According to PBE, Pt2Ni2GeSi3 (#6) (uniaxially strained by -1.5% along [100]) has a D(E) averaged from about 0.2 eV below to about 0.2 eV above E_F of 0.268 states/eV per atom, an E(ε) − E(0) of 1.920 meV/atom and a uniaxial stress (tension positive) of -2.737 GPa.
According to r²SCAN, ordered Sn0.5Ge0.5 (#25) (uniaxially strained by -2% along [010]) (remark: doubtful) has a D(E) averaged from about 0.2 eV below to about 0.2 eV above E_F of 0.064 states/eV per atom.
At the rSCAN level, Ni6BSi2 (#189) shows a D(E) averaged from about 0.2 eV below to about 0.2 eV above E_F of 0.420 states/eV per atom.
According to LDA, TiTaSiGe (#47) ((001)-plane biaxial strain: +2.25%) has a D(E) averaged from about 0.2 eV below to about 0.2 eV above E_F of 0.492 states/eV per atom.
At the r²SCAN level, ordered Hf0.5Ti0.5C (#166) ((0001)-plane biaxial strain: -0.75%) shows a D(E) averaged from about 0.2 eV below to about 0.2 eV above E_F of 0.126 states/eV per atom, an E(ε) − E(0) of 2.331 meV/atom and a mean in-plane stress σ_∥ (positive = tensile) of -4.351 GPa.
At the LDA (VWN) level, TiGe2TaO6 (Fm-3m) shows a D(E) averaged from about 0.2 eV below to about 0.2 eV above E_F of 0.432 states/eV per atom.
At the r²SCAN level, a sheet of Hf3TaS3Se5 (strained +1% along both in-plane axes) shows a D(E) averaged from about 0.2 eV below to about 0.2 eV above E_F of 0.288 states/eV per atom.
At the PBE level, silver gallium sulfide (AgGa2S4) (#139) shows a D(E) averaged from about 0.2 eV below to about 0.2 eV above E_F of 0.602 states/eV per atom.
According to PBEsol, ordered InP0.5Sb0.5 (#160) (constrained to the In2AsSb lattice) has a D(E) averaged from about 0.2 eV below to about 0.2 eV above E_F of 0.061 states/eV per atom.
According to PW91, the Au-Sn compound AuSn2 (#225) has a D(E) averaged from about 0.2 eV below to about 0.2 eV above E_F of 0.580 states/eV per atom.
According to revPBE+D3, GaAlNAs (#25) (+5.4% [001]/[100] shear strain) has a D(E) averaged from about 0.2 eV below to about 0.2 eV above E_F of 0.163 states/eV per atom and a mean magnitude of the group velocity on the Fermi surface of 4.699 10⁵ m/s.
At the r²SCAN level, TaTi3Si4 (Pmmm) (+1.6% biaxial strain in the (001) plane) shows a D(E) averaged from about 0.2 eV below to about 0.2 eV above E_F of 0.570 states/eV per atom, an E(ε) − E(0) of 3.703 meV/atom and a mean in-plane stress σ_∥ (positive = tensile) of 2.638 GPa.
According to r²SCAN, ordered Hf0.6Zr0.4N (#139) (+4.5% [100]/[001] shear strain) has a D(E) averaged from about 0.2 eV below to about 0.2 eV above E_F of 0.292 states/eV per atom.
According to PBE, AsNbO4 (#115) (constrained to the SbNbO4 lattice) has a D(E) averaged from about 0.2 eV below to about 0.2 eV above E_F of 0.058 states/eV per atom.
According to WC, BiSbSe4 (P-6m2) has a D(E) averaged from about 0.2 eV below to about 0.2 eV above E_F of 0.661 states/eV per atom.
According to LAK, PbSiGe2 (#25) (remark: doubtful) has a D(E) averaged from about 0.2 eV below to about 0.2 eV above E_F of 0.045 states/eV per atom.